First-principles data

Formula; System; Theory; Remark; Adsorption energy, defined as E(adsorbate/surface) − E(surface) − E(free adsorbate) [eV]
SiHCl3 adsorbate on the (101) surface of α-cristobalite SiO2 with a single silanol coverage of 4.9 per nm²; coverage 0.61 per nm², intact; r2SCAN+rVV10; this method missed its lab check; -0.42